otherwise hydrogen-covered 4H-SiC(0001̄), reaction AlCl3(g) → AlCl2* + Cl* (dissociative adsorption) at two neighbouring top atoms (bare C and bare C), 0.98 nm² cell / ωB97M-V//r2SCAN+rVV10 (remark: not checked against measurements) / adsorption energy before reaction (negative if bound): -3.64 eV
the gas-phase dissociative electron attachment e⁻ + AcOEt → CH3C(O)OCH2⁻ + CH3, parent molecule: ethyl acetate / CCSD(T)//ωB97X-D3(BJ) (remark: not checked against measurements) / thermochemical threshold energy at 0 K: 3.24 eV
amorphous Ga2O3, Ga atom (bonded to 5 O; to 4 O without the defect; 3.35 Å from the defect) at an O vacancy (charge 0; the missing O was bonded to 3 Ga; nearest metals Ga at 1.2 Å, Ga at 1.9 Å, Ga at 2.5 Å, Ga at 3.3 Å and Ga at 3.4 Å) / r2SCAN (remark: not checked against measurements; a learned potential made the glass; includes a lasting rearrangement of the glass; with the core hole its sign may differ) / initial-state Ga 1s binding-energy shift (relative to its element's mean in the defect-free film): 0.59 eV / initial-state Ga 1s binding-energy shift (relative to the same atom without the defect): 0.40 eV
ZrO₂ (amorphous), one Ar atom, at one cell's lowest site, centred 2.11 Å from the nearest atom of the undisturbed glass, closest contact Ar to O 2.64 Å / PBE0-D3(BJ) on r2SCAN+rVV10 geometries (remark: not checked against measurements; a learned potential made the glass; bonds of the glass change) / solution energy (from the free gas, negative if bound): 1.20 eV
reaction CoCl₃⁺(g, rearranged) → CoCl₂(g) + Cl⁺(g) / ωB97M-V//ωB97X-D3(BJ) (remark: not checked against measurements) / dissociation energy at 0 K: 4.04 eV
ZB GaAs, hydrogen on the arsenic site (H_As), charge -2, H relaxed off the site, like an interstitial beside a vacancy, no free-carrier scattering / HSE06 (partly with r2SCAN force constants) + T-matrix and Boltzmann transport (remark: the same calculation in r2SCAN missed its lab check on dopants that give free carriers; the defect's scattering is probably a little low; may not be converged in the phonon mesh; rough, as it's largely extrapolated to long waves; from a small supercell, whose images affect the defect strongly; rough, as an atom is too loosely held to be harmonic) / lattice thermal conductivity at 300 K (1e21 defects/cm³): 1.84 W/(m K)
surface reaction SiI₃N(C(CH₃)(NCH₃))(CH₃)(ads) → SiI₂N(C(CH₃)(NCH₃))(CH₃)(ads) + I(ads) on RhSi(011) (MnP structure, Si termination, b < a < c) / harmonic transition-state theory on RPBE//rev-vdW-DF2 (remark: a lower, chelated state may have been missed; the reactant is unbound in this method, so this means little) / log10 of the forward rate constant in s⁻¹ (200 °C): 12.2 / log10 of the forward rate constant in s⁻¹ (300 °C): 12.2 / log10 of the forward rate constant in s⁻¹ (400 °C): 12.2
c-Si, complex formed by a silicon interstitial and an indium substitutional (Siᵢ–In_Si), charge 0, spin 1/2, about Cs symmetry, nucleus: Si with 3 Si at 2.34 to 2.35 Å and 1 In at 2.59 Å, 2.94 Å from the atom with the most spin / HSE06 (remark: probably depends on the cell's size) / net spin on the atom (in its Voronoi cell): 0.035 electrons / net s spin on the atom (in its PAW sphere): 0.004 electrons / net p spin on the atom (in its PAW sphere): 0.007 electrons / net d spin on the atom (in its PAW sphere): 0.002 electrons
the aqueous conversion of [B(O2)(OH)3]²⁻ (tetrahedral, singlet, ligand bound by 1 O) to [BO2(HO2)]²⁻ (trigonal planar, singlet, ligand bound by 1 O, protonated at O), balanced by liquid water; ligand, in any protonation state: peroxide / ωB97M-V/SMD//B3LYP-D4 with no outer waters (remark: not checked against measurements) / standard Gibbs energy change at 25 °C: 8.2 kJ/mol
isolated Zn⁰–Sn⁰ atom pair, lowest electronic state found, classical scattering by the repulsive part of the potential, by centre-of-mass energy / scalar-relativistic PBE0 (remark: not checked against measurements) / momentum-transfer cross section (at 100 eV): 4.44 Å² / momentum-transfer cross section (at 300 eV): 2.86 Å² / momentum-transfer cross section (at 1000 eV): 1.56 Å² / momentum-transfer cross section (at 3000 eV): 0.823 Å²
reaction cyclo[CH(SiI3)CHCHCHCH]* → cyclo[CH(SiI2)CHCHCHCH]* + I* on Si-terminated hexagonal MoSi2(10-11) / optB88-vdW//rev-vdW-DF2 (remark: not checked against measurements; the surface itself rearranges) / reaction energy (each species adsorbed separately): -0.97 eV
amorphous Al₂O₃ with 7.2 OH/nm², reaction O-[C4H12NSi]* + Hf(NMe2)4 → O-Hf(NMe2)3* + [C4H12NSi]NMe2 (Hf(NMe2)4 = tetrakis(dimethylamido)hafnium) at a full inhibitor layer of bis(dimethylamino)dimethylsilane (bound by SiMe2(NMe2)2 + H* → SiC4H12N* + C2H7N; 1.8 per nm²), less one molecule per cell,, 1.11 nm² cell / ωB97M-V//r2SCAN+rVV10 (remark: not checked against measurements; from a constrained structure, not a true saddle; one patch of a glass that a learned potential made; the slab has a lower form) / transition-state energy (relative to the separated reactants): -0.19 eV
amorphous indium gallium oxide with an atomic In:Ga ratio of 3:1, In atom (bonded to 5 O; 3.26 Å from the defect) at an O vacancy holding two H (charge 0; as two H on metals; the missing O was bonded to 3 In; nearest metals In at 1.9 Å, In at 2.1 Å, In at 2.1 Å, In at 3.7 Å and In at 3.7 Å) / LAK on r2SCAN geometries (remark: such values missed their lab check, which had only other elements; a learned potential made the glass) / quadrupole coupling C_Q of ¹¹⁵In: 204 MHz
substitutional N at the O site in a-InGaZnO with In:Ga:Zn = 1:4:1 / HSE06 (relaxed in HSE06) (remark: a learned potential made the glass; not checked against measurements, and a related check on crystals missed) / standard deviation over sites of the effective correlation energy U: 0.60 eV
gas-phase reaction cyclo[CHCHCHCHCHCHCHCH] → cyclo[CCHCHCCHCHCHCH] + H2 / ωB97M(2)//PBE0-D3(BJ) (remark: not checked against measurements) / reaction enthalpy at 298 K: 291.2 kJ/mol
entrance-channel complex of the gas-phase AlH(CH₃)₂ + HCOOH → Al(HCOO)(CH₃)₂ + H₂ protolysis, singlet / ωB97X-D3(BJ) / entropy at 298 K and 1 bar relative to the separated reactants: -175.8 J/(mol K) / total Hirshfeld charge on the first reactant's atoms: -0.15 e
gaseous SiCl4(NHMe2) / PBE0-D3(BJ) / dipole moment: 6.41 D / HOMO energy: -8.06 eV / calculated HOMO-LUMO gap: 7.27 eV / zero-point energy: 273.3 kJ/mol / standard entropy at 298 K: 438 J/(mol K) / harmonic wavenumber of the strongest infrared band: 473 cm-1
dissociative electron attachment to gas-phase GeHCl yielding H⁻ and GeCl / CCSD(T)//ωB97X-D3(BJ) (remark: not checked against measurements) / thermochemical threshold energy at 0 K: 2.08 eV
the gas-phase protolysis ScBr3 + N2H4 → Sc(NH2NH)Br2 + HBr / ωB97X-D3(BJ) / Sc-Br distance (reacting bond in the first reactant): 2.41 Å / Sc-Br Mayer bond order (reacting bond in the first reactant): 1.12 / Hirshfeld charge on the Sc in the first reactant: 0.59 e / H-N distance (reacting bond in the second reactant): 1.02 Å / H-N Mayer bond order (reacting bond in the second reactant): 0.99
clean Ru(0001) surface, band of the symmetric N-H stretch of NH2 bonded to N and Ru (one mode per cell) at the reacting site after the step N2H4 → NHNH2* + H* (N2H4 dissociates at a bond to H), 1.0 nm² cell / rev-vdW-DF2 (remark: not checked against measurements; the product may have lower forms) / infrared intensity (per cell, field normal to the surface): 1.0 km/mol
InGaZnO₄ in P2/m, #10, oxygen interstitial (Oᵢ), Ga and Zn ordered in rows, charge -1, spin 1/2, about Cs symmetry, nucleus: In with 7 O at 2.17 to 2.36 Å, 3.94 Å from the atom with the most spin / PBEsol on HSE06 geometries (remark: this charge is never the stable one; the state is in doubt; the isotropic part lacks core polarization) / isotropic ¹¹⁵In hyperfine coupling a: -57.1 MHz / axial ¹¹⁵In hyperfine coupling b (A∥ = a + 2b): 2.61 MHz
gas-phase reaction B(SiH3)Cl2 → BCl2 + SiH3 / a collision-limit estimate on CCSD(T)//PBE0-D3(BJ) (remark: not checked against measurements) / log10 of an upper bound on the high-pressure rate constant in s⁻¹ (200 °C): -21.7 / log10 of an upper bound on the high-pressure rate constant in s⁻¹ (300 °C): -14.9 / log10 of an upper bound on the high-pressure rate constant in s⁻¹ (400 °C): -10.1
2H-WS2 in P63/mmc, Ti on W's site, 2H polytype, at the measured lattice, charge -2 / r2SCAN / Bader charge of S (mean over 6 atoms 2.4 Å from the defect's centre): -0.78 e / Bader charge of W (mean over 6 atoms 3.2 Å from the defect's centre): 1.32 e / Bader charge of S (mean over 3 atoms 4.0 Å from the defect's centre): -0.71 e
gas-phase reaction Si(CH3)3(N(C(CH3)(NCH3))(CH3)) → Si(CH2)(CH3)(N(C(CH3)(NCH3))(CH3)) + CH4 / ωB97M(2)//PBE0-D3(BJ) (remark: the same calculation in ωB97M-V missed its lab check on main-group barriers) / activation enthalpy at 298 K (one step): 329.9 kJ/mol